Computed values

According to scalar-relativistic ωB97M-V, an isolated neutral B–Fe atom pair (lowest state found, referenced to the free atoms) (remark: not checked against measurements) has an interaction potential at an internuclear distance of 1.4 Å of -0.399 eV and an interaction potential at an internuclear distance of 1.5 Å of -1.218 eV.
According to scalar-relativistic CCSD(T), an isolated neutral H–Cs atom pair (lowest state found, referenced to the free atoms) (remark: not checked against measurements) has an interaction potential at an internuclear distance of 1.3 Å of 5.353 eV, an interaction potential at an internuclear distance of 1.4 Å of 3.445 eV, an interaction potential at an internuclear distance of 1.5 Å of 2.030 eV, an interaction potential at an internuclear distance of 1.6 Å of 0.963 eV, an interaction potential at an internuclear distance of 1.8 Å of -0.462 eV and an interaction potential at an internuclear distance of 2 Å of -1.262 eV.
According to scalar-relativistic LDA, an isolated neutral Mn–Ru atom pair (lowest state found, referenced to the free atoms) (remark: not checked against measurements) has an interaction potential at an internuclear distance of 2 Å of -3.574 eV.
At the scalar-relativistic r²SCAN level, an isolated neutral He–Os atom pair (lowest state found, referenced to the free atoms) (remark: not checked against measurements) shows an interaction potential at an internuclear distance of 0.1 Å of 9339.2 eV, an interaction potential at an internuclear distance of 0.125 Å of 6377.2 eV, an interaction potential at an internuclear distance of 0.15 Å of 4549.8 eV, an interaction potential at an internuclear distance of 0.2 Å of 2518.0 eV, an interaction potential at an internuclear distance of 0.25 Å of 1530.5 eV and an interaction potential at an internuclear distance of 0.3 Å of 1001.8 eV.
At the scalar-relativistic r²SCAN level, an isolated pair of neutral Re and Pt atoms (lowest electronic state found, relative to the separate atoms) (remark: not checked against measurements; lacks spin-orbit coupling, which matters here) shows an interaction potential at an internuclear distance of 1.8 Å of 1.748 eV, an interaction potential at an internuclear distance of 2 Å of -2.726 eV and an interaction potential at an internuclear distance of 2.2 Å of -3.947 eV.
At the scalar-relativistic LDA level, an isolated neutral Si–Cl atom pair (lowest state found, referenced to the free atoms) (remark: not checked against measurements) shows an interaction potential at an internuclear distance of 1.5 Å of 1.520 eV, an interaction potential at an internuclear distance of 1.6 Å of -1.513 eV and an interaction potential at an internuclear distance of 1.8 Å of -4.415 eV.
At the scalar-relativistic PBE0 level, an isolated neutral He–N atom pair (lowest state found, referenced to the free atoms) (remark: not checked against measurements) shows an interaction potential at an internuclear distance of 0.25 Å of 264.0 eV, an interaction potential at an internuclear distance of 0.3 Å of 176.4 eV, an interaction potential at an internuclear distance of 0.35 Å of 120.1 eV, an interaction potential at an internuclear distance of 0.4 Å of 83.05 eV, an interaction potential at an internuclear distance of 0.45 Å of 58.12 eV and an interaction potential at an internuclear distance of 0.5 Å of 41.15 eV.
According to scalar-relativistic r²SCAN, an isolated neutral S–Nb atom pair (lowest state found, referenced to the free atoms) (remark: not checked against measurements) has an interaction potential at an internuclear distance of 1.8 Å of -3.122 eV and an interaction potential at an internuclear distance of 2 Å of -5.158 eV.
At the scalar-relativistic LDA level, an isolated neutral Na–Sc atom pair (lowest state found, referenced to the free atoms) (remark: not checked against measurements) shows an interaction potential at an internuclear distance of 1.5 Å of 7.977 eV, an interaction potential at an internuclear distance of 1.6 Å of 5.348 eV, an interaction potential at an internuclear distance of 1.8 Å of 2.458 eV, an interaction potential at an internuclear distance of 2 Å of 1.061 eV, an interaction potential at an internuclear distance of 2.2 Å of 0.288 eV and an interaction potential at an internuclear distance of 2.4 Å of -0.156 eV.
At the scalar-relativistic CCSD(T) level, an isolated neutral Mo–Os atom pair (lowest state found, referenced to the free atoms) (remark: not checked against measurements) shows an interaction potential at an internuclear distance of 0.45 Å of 5102.4 eV, an interaction potential at an internuclear distance of 0.5 Å of 3597.5 eV, an interaction potential at an internuclear distance of 0.6 Å of 1923.3 eV, an interaction potential at an internuclear distance of 0.7 Å of 1102.8 eV, an interaction potential at an internuclear distance of 0.8 Å of 646.3 eV and an interaction potential at an internuclear distance of 0.9 Å of 380.3 eV.
At the scalar-relativistic ωB97M-V level, an isolated neutral Na–Xe atom pair (lowest state found, referenced to the free atoms) (remark: not checked against measurements) shows an interaction potential at an internuclear distance of 0.2 Å of 10458.7 eV, an interaction potential at an internuclear distance of 0.25 Å of 6452.9 eV, an interaction potential at an internuclear distance of 0.3 Å of 4295.9 eV, an interaction potential at an internuclear distance of 0.4 Å of 2129.4 eV, an interaction potential at an internuclear distance of 0.45 Å of 1541.9 eV and an interaction potential at an internuclear distance of 0.5 Å of 1144.6 eV.
At the scalar-relativistic MP2 level, an isolated neutral Cl–Cs atom pair (lowest state found, referenced to the free atoms) (remark: not checked against measurements) shows an interaction potential at an internuclear distance of 1.5 Å of 27.36 eV, an interaction potential at an internuclear distance of 1.6 Å of 18.73 eV, an interaction potential at an internuclear distance of 1.8 Å of 7.856 eV, an interaction potential at an internuclear distance of 2 Å of 1.756 eV, an interaction potential at an internuclear distance of 2.2 Å of -1.589 eV and an interaction potential at an internuclear distance of 2.4 Å of -3.328 eV.
According to scalar-relativistic PBE0, an isolated pair of neutral Al and Ta atoms (lowest electronic state found, relative to the separate atoms) (remark: not checked against measurements; lacks spin-orbit coupling, which matters here) has an interaction potential at an internuclear distance of 1.5 Å of 13.54 eV, an interaction potential at an internuclear distance of 1.6 Å of 8.834 eV, an interaction potential at an internuclear distance of 1.8 Å of 3.261 eV, an interaction potential at an internuclear distance of 2 Å of 0.391 eV, an interaction potential at an internuclear distance of 2.2 Å of -1.131 eV and an interaction potential at an internuclear distance of 2.4 Å of -1.873 eV.
At the scalar-relativistic ωB97M-V level, an isolated neutral F–I atom pair (lowest state found, referenced to the free atoms) (remark: not checked against measurements) shows an interaction potential at an internuclear distance of 0.2 Å of 8662.7 eV, an interaction potential at an internuclear distance of 0.25 Å of 5335.4 eV, an interaction potential at an internuclear distance of 0.3 Å of 3525.0 eV, an interaction potential at an internuclear distance of 0.35 Å of 2457.0 eV, an interaction potential at an internuclear distance of 0.4 Å of 1760.3 eV and an interaction potential at an internuclear distance of 0.45 Å of 1274.8 eV.
According to scalar-relativistic MP2, an isolated neutral Mn–Ge atom pair (lowest state found, referenced to the free atoms) (remark: not checked against measurements) has an interaction potential at an internuclear distance of 0.9 Å of 160.3 eV, an interaction potential at an internuclear distance of 1 Å of 99.42 eV, an interaction potential at an internuclear distance of 1.2 Å of 39.53 eV, an interaction potential at an internuclear distance of 1.3 Å of 25.06 eV, an interaction potential at an internuclear distance of 1.5 Å of 11.32 eV and an interaction potential at an internuclear distance of 1.6 Å of 7.492 eV.
At the scalar-relativistic MP2 level, an isolated neutral I–Lu atom pair (lowest state found, referenced to the free atoms) (remark: not checked against measurements) shows an interaction potential at an internuclear distance of 0.4 Å of 8226.4 eV, an interaction potential at an internuclear distance of 0.45 Å of 5655.0 eV, an interaction potential at an internuclear distance of 0.8 Å of 734.7 eV, an interaction potential at an internuclear distance of 0.9 Å of 453.9 eV, an interaction potential at an internuclear distance of 1 Å of 293.1 eV and an interaction potential at an internuclear distance of 1.1 Å of 194.2 eV.
At the scalar-relativistic r²SCAN level, an isolated neutral Tc–Pb atom pair (lowest state found, referenced to the free atoms) (remark: not checked against measurements) shows an interaction potential at an internuclear distance of 0.4 Å of 7981.1 eV, an interaction potential at an internuclear distance of 0.45 Å of 5573.8 eV, an interaction potential at an internuclear distance of 0.5 Å of 4003.3 eV, an interaction potential at an internuclear distance of 0.6 Å of 2217.5 eV, an interaction potential at an internuclear distance of 0.7 Å of 1289.3 eV and an interaction potential at an internuclear distance of 0.8 Å of 763.4 eV.
At the scalar-relativistic MP2 level, an isolated pair of neutral Br and Rh atoms (lowest electronic state found, relative to the separate atoms) (remark: not checked against measurements) shows an interaction potential at an internuclear distance of 0.45 Å of 3267.6 eV, an interaction potential at an internuclear distance of 0.5 Å of 2321.9 eV, an interaction potential at an internuclear distance of 0.6 Å of 1262.4 eV, an interaction potential at an internuclear distance of 0.7 Å of 747.1 eV, an interaction potential at an internuclear distance of 0.8 Å of 461.4 eV and an interaction potential at an internuclear distance of 0.9 Å of 287.6 eV.
At the scalar-relativistic LDA level, an isolated neutral In–Re atom pair (lowest state found, referenced to the free atoms) (remark: not checked against measurements) shows an interaction potential at an internuclear distance of 0.4 Å of 8109.4 eV, an interaction potential at an internuclear distance of 0.45 Å of 5600.2 eV, an interaction potential at an internuclear distance of 0.5 Å of 3983.4 eV, an interaction potential at an internuclear distance of 0.6 Å of 2168.5 eV, an interaction potential at an internuclear distance of 0.7 Å of 1240.0 eV and an interaction potential at an internuclear distance of 0.8 Å of 725.3 eV.
At the scalar-relativistic r²SCAN level, an isolated pair of neutral Sn and Ba atoms (lowest electronic state found, relative to the separate atoms) (remark: not checked against measurements) shows an interaction potential at an internuclear distance of 0.8 Å of 770.1 eV, an interaction potential at an internuclear distance of 0.9 Å of 490.1 eV, an interaction potential at an internuclear distance of 1 Å of 314.4 eV, an interaction potential at an internuclear distance of 1.1 Å of 206.9 eV, an interaction potential at an internuclear distance of 1.2 Å of 140.2 eV and an interaction potential at an internuclear distance of 1.3 Å of 97.04 eV.
At the scalar-relativistic MP2 level, an isolated neutral Na–Rh atom pair (lowest state found, referenced to the free atoms) (remark: not checked against measurements) shows an interaction potential at an internuclear distance of 2.2 Å of -0.521 eV and an interaction potential at an internuclear distance of 2.4 Å of -0.963 eV.
At the scalar-relativistic Hartree-Fock level, an isolated neutral Pd–Ba atom pair (lowest state found, referenced to the free atoms) (remark: not checked against measurements) shows an interaction potential at an internuclear distance of 1.4 Å of 44.48 eV, an interaction potential at an internuclear distance of 1.5 Å of 28.20 eV, an interaction potential at an internuclear distance of 1.6 Å of 17.67 eV, an interaction potential at an internuclear distance of 1.8 Å of 6.455 eV, an interaction potential at an internuclear distance of 2 Å of 1.940 eV and an interaction potential at an internuclear distance of 2.2 Å of 0.229 eV.
At the scalar-relativistic ωB97M-V level, an isolated neutral S–Hf atom pair (lowest state found, referenced to the free atoms) (remark: not checked against measurements; lacks spin-orbit coupling, which matters here) shows an interaction potential at an internuclear distance of 0.9 Å of 197.1 eV, an interaction potential at an internuclear distance of 1 Å of 123.9 eV, an interaction potential at an internuclear distance of 1.1 Å of 78.41 eV, an interaction potential at an internuclear distance of 1.2 Å of 50.72 eV, an interaction potential at an internuclear distance of 1.3 Å of 32.29 eV and an interaction potential at an internuclear distance of 1.4 Å of 18.94 eV.
At the scalar-relativistic CCSD(T) level, an isolated neutral Be–Fe atom pair (lowest state found, referenced to the free atoms) (remark: not checked against measurements) shows an interaction potential at an internuclear distance of 0.8 Å of 45.75 eV, an interaction potential at an internuclear distance of 0.9 Å of 27.34 eV, an interaction potential at an internuclear distance of 1 Å of 17.07 eV, an interaction potential at an internuclear distance of 1.1 Å of 11.21 eV, an interaction potential at an internuclear distance of 1.2 Å of 7.387 eV and an interaction potential at an internuclear distance of 1.3 Å of 4.847 eV.